Computed values

[one-shot HSE06 on r²SCAN+rVV10 orbitals and geometries] slab model of the monoclinic Hf0.5Zr0.5O2 (-101) surface (P21/c, free-standing, 8 cation layers), interleaved Hf and Zr planes, top and bottom surfaces each with 3 HCl adsorbed per 35 Å² cell (remark: not checked against measurements; sensitive to the arrangement of H): change in ionisation energy from the bare film (from the bulk band edge, mean of both faces) = 1.74 eV
[one-shot HSE06 on r²SCAN+rVV10 orbitals and geometries] slab model of the monoclinic HfO2 (-111) surface (P21/c, free-standing, 5 cation layers), surface loading of 1 NH3 for every 44 Å² of each face (remark: not checked against measurements; sensitive to the arrangement of H): change in ionisation energy from the bare film (from the bulk band edge, mean of both faces) = -1.60 eV
[one-shot HSE06 on r²SCAN+rVV10 orbitals and geometries] unsupported (001) nanosheet of 6 cation layers taken from the θ polymorph of Al2O3 (C2/m), planes indexed in a 11.8 × 2.9 × 5.6 Å lattice, (2×1) surface mesh, loading of 2 HCl/34 Å² on each face (remark: not checked against measurements; sensitive to the arrangement of H): change in ionisation energy from the bare film (from the bulk band edge, mean of both faces) = 0.12 eV
[one-shot HSE06 on r²SCAN+rVV10 orbitals and geometries] unsupported 2-cation-layer ZrO2 (101) slab cleaved from the tetragonal P42/nmc phase, H2O adsorbed on both surfaces at 4 per 45 Å² each, indexed to lattice parameters 3.6, 3.6 and 5.2 Å (remark: not checked against measurements; sensitive to the arrangement of H): change in ionisation energy from the bare film (from the bulk band edge, mean of both faces) = -1.60 eV
[one-shot HSE06 on r²SCAN+rVV10 orbitals and geometries] unsupported (10-10) nanosheet of 6 cation layers taken from the wurtzite polymorph of AlN (P6_3mc), 2×1 slab model with a 31 Å² cross section, 1 NH3 added to each of its two faces (remark: not checked against measurements; sensitive to the arrangement of H): change in ionisation energy from the bare film (from the bulk band edge, mean of both faces) = -1.74 eV
[one-shot HSE06 on r²SCAN+rVV10 orbitals and geometries] β-Ga2O3 film (C2/m phase, (100) orientation, free-standing, 6 cation layers), planes indexed in a 12.2 × 3.0 × 5.8 Å lattice, (2×1) surface mesh, loading of 2 NH3/35 Å² on each face (remark: not checked against measurements; some molecules are loosely bound and turn easily; sensitive to the arrangement of H): change in ionisation energy from the bare film (from the bulk band edge, mean of both faces) = -2.14 eV
[one-shot HSE06 on r²SCAN+rVV10 orbitals and geometries] free-standing (01-11) film of 6 cation layers cut from hexagonal (P-3m1) La2O3, planes indexed in a 3.9 × 3.9 × 6.1 Å lattice, (2×1) surface mesh, loading of 5 HF/55 Å² on each face (remark: not checked against measurements; sensitive to the arrangement of H): change in ionisation energy from the bare film (from the bulk band edge, mean of both faces) = 0.76 eV
[one-shot HSE06 on r²SCAN+rVV10 orbitals and geometries] unsupported (101) thin film of I41/amd anatase TiO2 with a thickness of 4 metal-atom layers, 2×1 slab model with a 39 Å² cross section, 1 H2O added to each of its two faces (remark: not checked against measurements; sensitive to the arrangement of H): change in ionisation energy from the bare film (from the bulk band edge, mean of both faces) = -0.55 eV
[one-shot HSE06 on r²SCAN+rVV10 orbitals and geometries] a free-standing (100) film of 8 cation layers cut from rock salt (Fm-3m) MgO, 2×2 cell, with 1 H2O taken up on each face per 35 Å² cell (remark: not checked against measurements; sensitive to the arrangement of H): change in ionisation energy from the bare film (from the bulk band edge, mean of both faces) = 0.09 eV
[one-shot HSE06 on r²SCAN+rVV10 orbitals and geometries] freestanding rutile-type SnO2 (P42/mnm) nanosheet with (100) faces and a thickness of 6 cation layers, 2×1 slab model with a 30 Å² cross section, 1 NH3 added to each of its two faces (remark: not checked against measurements; sensitive to the arrangement of H): change in ionisation energy from the bare film (from the bulk band edge, mean of both faces) = -2.07 eV
[one-shot HSE06 on r²SCAN+rVV10 orbitals and geometries] unsupported (10-10) nanosheet of 6 cation layers taken from the wurtzite polymorph of GaN (P6_3mc), 2×1 slab model with a 33 Å² cross section, 2 HF added to each of its two faces (remark: not checked against measurements; sensitive to the arrangement of H): change in ionisation energy from the bare film (from the bulk band edge, mean of both faces) = 1.92 eV